Simulation summary

We ran r²SCAN on a (101) slab of orthorhombic LiAl2VN4 [Pmn21] and found that its surface formation energy is 1.84 J/m^2.

When a (013) slab of orthorhombic U8VMo2Tc [Imm2] is calculated with r²SCAN+rVV10, the surface formation energy is 2.61 J/m^2.

When rhombohedral Pb2TiSnO6 [R3] is calculated with r²SCAN, the density is 8.65 g cm⁻³ and the cohesive energy per atom is 5.11 eV atom⁻¹.

We ran Boltzmann equation in r²SCAN on trigonal YCuTe2 [P3m1] (temperature: 300) and found that its κl,avg (300 K, phonon BTE, r2SCAN) is 3.87 W/(m·K), its lattice contribution to the thermal conductivity along the least conducting axis at 300 K, calculated by solving the BTE with the r²SCAN functional is 3.11 W/(m·K), its max/min LTC anisotropy at 300 K (DFT-r2SCAN + BTE) is 1.37, its ⟨Γ/ω⟩ (phonon BTE, r2SCAN, 300 K) is 2.04 % and its fractional contribution of intermode tunnelling to κph at T = 300 K from the phonon Boltzmann equation in r2SCAN is 2.25 %.

We ran HSE on SnO2 [C2/m] and found that its calculated Eg (direct) is 3.03 eV. As measured, SnO2 (rutile, P42/mnm) has a band gap of 3.5 eV.

We ran r²SCAN+rVV10 on monoclinic CsAgSiTe3 [C2/m] and found that its shear modulus is 5 GPa and its elastic modulus is 13 GPa.

When AgZn2InTe4 [I-4] is calculated with r²SCAN+rVV10, the calculated energy band gap is 0.89 eV.

When tetragonal Be2ZnAs2 [P-4m2] (temperature: 300) is calculated with Boltzmann equation in PET-MAD, on a structure that the potential relaxed and DFT didn't, the mean lattice thermal conductivity κL at 300 K (BTE, machine learning potential) is 6.50 W/(m·K), the largest principal value of the lattice thermal conductivity tensor at 300 K (machine learning interatomic potential, phonon BTE) is 7.37 W/(m·K), the smallest principal value of the MLIP-based BTE lattice thermal conductivity tensor at 300 K is 4.76 W/(m·K), the ratio of largest to smallest principal lattice thermal conductivity at 300 K from the phonon Boltzmann equation with a machine-learnt potential is 1.55, the average isotopically pure lattice thermal conductivity at 300 K (BTE, machine-learning potential) is 6.56 W/(m·K) and the average fractional linewidth Γ/ω at T = 300 K from the phonon BTE with an ML potential is 2.76 %.

When SrSnV2WO11 [Cc] is calculated with a fit to the RPA's screening (on r²SCAN's bands), the inverse screening length is 1.31 Å⁻¹.

When monoclinic Ba7PbBe4Ti7O26 [Cm] is calculated with DFT-LDA, the calculated Eg (direct) is 2.13 eV and the calculated band gap including spin-orbit coupling is 1.94 eV.

When tetragonal Tl2HgInO4 [P4/mmm] is calculated with r²SCAN, the smallest principal plasma frequency ħω_p is 5.14 eV, the ωp,mid/ωp,max (principal values) is 0.99, the total solar absorptance of a smooth, flat surface is 44 %, the light transmittance τv of a layer of thickness 10 nm under daylight illumination is 89 %, the plasmonic figure of merit −ε′/ε″ at 633 nm is 0.99 and the spectral reflectance at 633 nm is 43 %.

We ran r²SCAN+U on orthorhombic VO [Cmcm] and found that its shear modulus is 107 GPa and its elastic modulus is 269 GPa.

We ran r²SCAN+U on double perovskite Ca2FeOsO6 and found that its spontaneous magnetization is 0.20 T and its FM stabilisation energy against the most favourable competing order is 9 meV per magnetic atom.

When orthorhombic Sr4CdSi7 [Fmm2] is calculated with r²SCAN, the bulk modulus B0 is 56 GPa.

When cubic Ti2CoCu [Fm-3m] is calculated with r²SCAN, the maximum atomic magnetic moment μ_max is 1.56 μB, the spontaneous magnetization is 0.01 T, the abs((N_↑ − N_↓)/(N_↑ + N_↓)) at EF is 52 % and the FM stabilisation energy against the most favourable competing order is 112 meV per magnetic atom.

When the (0001) surface of In3Se4 [R-3m] is calculated with r²SCAN+rVV10, the work function φ is 5.17 eV.

We ran r²SCAN on cubic Cr2SiTe4 [Fd-3m] and found that its E_f is -0.21 eV atom⁻¹.

When ErCl3 [C2/m] is calculated with r²SCAN+rVV10, the density is 3.57 g cm⁻³ and the energy relative to competing phases is 30 meV atom⁻¹. Measurements on ErCl3 (monoclinic, C2/m) find a density of 3.77 g/cm³ (298 K, X-ray density).

When orthorhombic Li3MgHf8Zr4N16 [Fmm2] is calculated with r²SCAN, for the best-conducting or the mean polarisation, the lowest plasmon energy for the most conductive or the average polarisation is 2.10 eV.

We ran r²SCAN on diopside (CaMgSi2O6) and found that its density is 3.27 g cm⁻³, its energy relative to competing phases is -16 meV atom⁻¹ and its cohesive energy per atom is 6.21 eV atom⁻¹. When CaMgSi2O6 (C2/c) is measured, the density is 3.27 g/cm³ (diopside, 298 K, natural).

When Cs4FeRuO6 [C2] is calculated with r²SCAN+U, the calculated Eg (direct) is 0.97 eV and the calculated band gap including spin-orbit coupling is 0.84 eV.

When hexagonal Be2SiC2 [P63mc] is calculated with r²SCAN, the average volume per atom is 8.5 A^3/atom.

We ran HSE on rhombohedral NaMo3Tc3Te3Se5 [R3] and found that its calculated energy band gap is 1.48 eV.

When tetragonal HgZn2Se3 [I-4m2] is calculated with HSE, the calculated Eg (direct) is 1.31 eV.